First-principles data

| crystal | space group | system | theory | plasma energy of the free electrons [eV] |
|---|---|---|---|---|
| ZrRuSi | P6̄2m | - | r2SCAN, from the optical spectrum | 4.05 |
| YZnSi | P63/mmc | - | r2SCAN, from the optical spectrum | 4.36 |
| TiRh₇ | Fm3̄m | wavelength: 800, thickness: 10 | PBEsol, from the optical spectrum | 6.96 |
| MgTaN₂ | P6₃/mmc | - | r2SCAN, from the optical spectrum | 3.61 |
| Li₆Pt₇Al₁₆ | Fm3̄m | wavelength: 633, thickness: 10 | PBEsol, from the optical spectrum | 3.81 |
| C14 YMg₂ | P6₃/mmc | - | r2SCAN, from the optical spectrum | 3.25 |
| NbSe₃ | P2₁/m | - | r2SCAN, from the optical spectrum | 4.58 |
| Ba2Cd | I4/mmm | wavelength: 633, thickness: 10 | r2SCAN, from the optical spectrum | 3.49 |
| K₂Cu₃S₃ | P6̄2m | - | r2SCAN+rVV10, from the optical spectrum | 2.97 |
| LuIrSi | Pnma | wavelength: 633, thickness: 10 | PBE, from the optical spectrum | 2.53 |
| Mg₄HfAl₃B₄ | P3m1 | - | r2SCAN, from the optical spectrum | 6.06 |
| ordered Hf₀.₅Zr₀.₅N | R3̄m | - | r2SCAN, from the optical spectrum | 7.88 |